NbMo4 [I4/m, no. 87] by DFT (PBEsol) => N(E) within ~0.2 eV of EF 0.529 states/eV per atom
(110)-oriented Mg3Sc4Rh surface [P4/mmm, no. 123], 9.2 Å film by r2SCAN+D3(BJ)-ATM => N(E) within ~0.2 eV of EF 0.911 states/eV per atom, largest local spin magnetic moment μ_spin 0.496 μ_B
MoVSeTe3 [C2/m, no. 12], nanosheet, 2 layers by HSE06 hybrid DFT => N(E) within ~0.2 eV of EF 0.381 states/eV per atom
(110)-oriented Ca3RhSn3 surface [C2/m, no. 12], 8.4 Å film by vdW-DF3-opt1 => N(E) within ~0.2 eV of EF 0.451 states/eV per atom
(110)-oriented Y3PdCu2 surface [P4/mmm, no. 123], 9.7 Å film by DFT (PBEsol) => N(E) within ~0.2 eV of EF 0.853 states/eV per atom
Ta4Mo, (001) thin film, about 8 Å thick ({100} on the underlying cubic axes) by TM => N(E) within ~0.2 eV of EF 0.980 states/eV per atom
(110)-oriented Sc3Zr surface [P4/mmm, no. 123], 9.0 Å film by r2SCAN meta-GGA => N(E) within ~0.2 eV of EF 1.818 states/eV per atom
Zr2Co2Sn, (100) thin film, about 11 Å thick (on the ordered crystal's own axes), with Fe for the outermost Co by DFT (PBEsol) => N(E) within ~0.2 eV of EF 0.984 states/eV per atom, spin polarization P close to the Fermi level -25.70 %, largest local spin magnetic moment μ_spin 1.919 μ_B
HfMnIr2 [Fm-3m, no. 225] by HSE06 hybrid DFT => N(E) within ~0.2 eV of EF 0.123 states/eV per atom, spin polarization P close to the Fermi level 93.49 %, largest local spin magnetic moment μ_spin 4.352 μ_B
Sr2Pd [I4/mcm, no. 140] by HSE06 hybrid DFT => N(E) within ~0.2 eV of EF 0.424 states/eV per atom
Y6AuAg5 [P2/m], (001) surface, 22.8 Å film by DFT (PBEsol) => N(E) within ~0.2 eV of EF 0.739 states/eV per atom
(110)-oriented Ti3MoGa2 surface [P4/mmm, no. 123], 6.8 Å film by DFT (PBEsol) => N(E) within ~0.2 eV of EF 1.170 states/eV per atom
(100)-oriented W5Ag3 surface [Immm, no. 71], 5.0 Å film by r2SCAN meta-GGA (remark: doubtful: the cell's symmetry or starting geometry may have kept it from a lower structure) => N(E) within ~0.2 eV of EF 0.917 states/eV per atom
Nb2Mo3 [C2/m, no. 12] by r2SCAN meta-GGA => N(E) within ~0.2 eV of EF 0.553 states/eV per atom
Ca3InGa, (001) thin film, about 8 Å thick ({110} on the underlying tetragonal axes) by DFT-LDA => N(E) within ~0.2 eV of EF 0.814 states/eV per atom
(100)-oriented TaPt2Pd surface [Pmmn, no. 59], 13.6 Å film by HSE06 hybrid DFT => N(E) within ~0.2 eV of EF 0.275 states/eV per atom
(001)-oriented HfTa5W6 surface [Immm, no. 71], 20.5 Å film by r2SCAN meta-GGA => N(E) within ~0.2 eV of EF 0.904 states/eV per atom
Rh3Ga [Pm-3m], (111) surface, 13.1 Å film by DFT-LDA => N(E) within ~0.2 eV of EF 1.263 states/eV per atom
ZrIrAs [P-6m2, no. 187] by r2SCAN meta-GGA => N(E) within ~0.2 eV of EF 0.183 states/eV per atom, mean magnitude of the group velocity on the Fermi surface 4.536 10⁵ m/s
(100)-oriented ZrMoSi surface [Pnma, no. 62], 3.5 Å film by r2SCAN meta-GGA => N(E) within ~0.2 eV of EF 0.875 states/eV per atom
CaPd4In2 [P42/mnm], (100) surface, 11.7 Å film by r2SCAN meta-GGA => N(E) within ~0.2 eV of EF 0.376 states/eV per atom
(110)-oriented CrRu2Zn surface [P4/mmm, no. 123], 6.1 Å film by r2SCAN meta-GGA => N(E) within ~0.2 eV of EF 1.053 states/eV per atom
PdNiSn, (010) thin film, about 9 Å thick (on the ordered crystal's own axes), with Cu for the outermost Pd by vdW-DF-cx => N(E) within ~0.2 eV of EF 0.471 states/eV per atom
(10-11)-oriented CoPt2Cu2 surface [R-3m, no. 166], 9.2 Å film by DFT-LDA => N(E) within ~0.2 eV of EF 0.866 states/eV per atom, spin polarization P close to the Fermi level -49.85 %, largest local spin magnetic moment μ_spin 1.901 μ_B
RhCu4Al5 [P4/m], (110) surface, 9.3 Å film by DFT (PBEsol) => N(E) within ~0.2 eV of EF 0.339 states/eV per atom
In5S7 [C2/m], (110) surface, 10.8 Å film by HSE06 hybrid DFT => N(E) within ~0.2 eV of EF 0.232 states/eV per atom
Ag4Al3, (100) film, about 11 Å thick ({211} on the underlying cubic axes) by HSE06 hybrid DFT (remark: doubtful) => N(E) within ~0.2 eV of EF 0.372 states/eV per atom
(11-20)-oriented YAgAl4Ge2 surface [R-3m, no. 166], 10.5 Å film by r2SCAN meta-GGA => N(E) within ~0.2 eV of EF 0.354 states/eV per atom
Zr5Mo [P4/mmm], (110) surface, 4.7 Å film by v2-sregTM => N(E) within ~0.2 eV of EF 1.314 states/eV per atom
(110)-oriented yttrium hexaboride surface [Pm-3m, no. 221], 11.5 Å film by DFT (PBEsol) => N(E) within ~0.2 eV of EF 0.209 states/eV per atom
(100)-oriented AgCu9 surface [Cmmm, no. 65], 7.3 Å film by r2SCAN+SOC (remark: doubtful: the k-mesh, or the interpolation on it, may be too coarse) => N(E) within ~0.2 eV of EF 0.293 states/eV per atom
Pd4AuCu, (110) thin film, about 12 Å thick by AM05 => N(E) within ~0.2 eV of EF 1.325 states/eV per atom